Simulation summary

We ran PET-OMAD-S (machine-learned potential) on Ti₅Re₃ (Pmm2) and found that its formation energy is -0.25 eV per atom.

We ran vdW-DF2 on CuGeAsSe (R3m) (remark: doubtful: it includes the strain energy of another functional's geometry) and found that its formation energy is -0.01 eV per atom.

When Mg₂Zn₃S₅ (I4̄m2) is calculated with HSE06, the formation energy is -1.20 eV per atom.

We ran optPBE-vdW on VSCl (C2/m) (remark: doubtful: it includes the strain energy of another functional's geometry) and found that its formation energy is -1.25 eV per atom.

We ran rev-vdW-DF2 on a nanosheet of Hf₂ZrSnS₈ (Pm) (1L nanosheet) and found that its formation energy is -1.32 eV per atom.

We ran PBEsol on Ba2Ga2Al2Se5S3 (P1) and found that its formation energy is -1.25 eV per atom.

We ran r²SCAN on Ti₄RuPd (P4/mmm) and found that its formation energy is -0.52 eV per atom.

When IrAg₂CuAl₄ (P3m1) is calculated with PET-OMat-S (machine-learned potential), the formation energy is -0.28 eV per atom.

We ran WC on magnesium bismuthide (R3̄c) (remark: doubtful: it includes the strain energy of another functional's geometry) and found that its formation energy is -0.21 eV per atom. When Mg3Bi2 (P-3m1) is measured, the formation enthalpy is -36.5 kcal/mol.

When ZrTi₂C₃ (I4/mmm) is calculated with LDA (remark: doubtful: it includes the strain energy of another functional's geometry), the formation energy is -0.83 eV per atom.

When MgYZn2In (F222) is calculated with PBEsol, the formation energy is -0.30 eV per atom.

We ran r²SCAN on MgZn₂Cd₃S₂Se₄ (Cm) and found that its formation energy is -0.93 eV per atom.

We ran PET-MAD-S 1.6+D3(BJ) (machine-learned potential) on Hf₂ZrPt₂Se₁₀ (Cm) and found that its formation energy is -1.09 eV per atom.

We ran PET-OMAD-S (machine-learned potential) on Hf₂Te (C2/m) and found that its formation energy is -0.55 eV per atom.

When Sc3Au2AlZn3 (Cm) is calculated with HSE06 (remark: doubtful: it includes the strain energy of another functional's geometry), the formation energy is -0.61 eV per atom.

When ScGa₂N₃ (Cmc2₁) is calculated with HSE06, the formation energy is -0.94 eV per atom.

We ran PET-OMat-S (machine-learned potential) on Y₂Ni₂Se (R3̄m) and found that its formation energy is -0.99 eV per atom.

We ran LDA on Zr₈MoWGe₆ (I4̄2m) (remark: doubtful: it includes the strain energy of another functional's geometry) and found that its formation energy is -0.75 eV per atom.

When GaAl₇P₄As₄ (Cm) is calculated with HSE06 (remark: doubtful: it includes the strain energy of another functional's geometry), the formation energy is -0.65 eV per atom.

When Hf₂NbAg (P4/mmm) is calculated with PBEsol, the formation energy is -0.03 eV per atom.

When Mg₄Rh₅Zn (P4/mmm) is calculated with r²SCAN, the formation energy is -0.46 eV per atom.

We ran PBEsol on Ti₃MoNi₂ (P4/mmm) and found that its formation energy is -0.31 eV per atom.

We ran HSE06 on Ca2BiSb (R3m) (remark: doubtful: it includes the strain energy of another functional's geometry) and found that its formation energy is -0.88 eV per atom.

When a nanosheet of NbWMoSe₆ (Cm) (1L nanosheet) is calculated with r²SCAN+D3(BJ), the formation energy is -0.68 eV per atom.

We ran N12 on MgSc₂Ge₂ (P4/mbm) (remark: doubtful: it includes the strain energy of another functional's geometry) and found that its formation energy is -0.74 eV per atom.

When Sc5MoN6 (C2/m) is calculated with HSE06 (remark: doubtful: it includes the strain energy of another functional's geometry), the formation energy is -1.76 eV per atom.

When V₅Ge (Cmmm) is calculated with HSE06 (remark: doubtful: it includes the strain energy of another functional's geometry), the formation energy is -0.29 eV per atom.

We ran HSE06 on FrAgSnCl₆ (P312) and found that its formation energy is -1.21 eV per atom.

When TaIrZn₂ (I4̄m2) is calculated with r²SCAN+D3(BJ)+SOC, the formation energy is -0.33 eV per atom.

We ran PBEsol on BeZnSe₂ (Pmc2₁) and found that its formation energy is -0.72 eV per atom.

When CoRh₃Sb₈ (P1) is calculated with r²SCAN, the formation energy is -0.41 eV per atom.

When Ta₅W₆Mo (Immm) is calculated with HSE06 (remark: doubtful: it includes the strain energy of another functional's geometry), the formation energy is -0.09 eV per atom.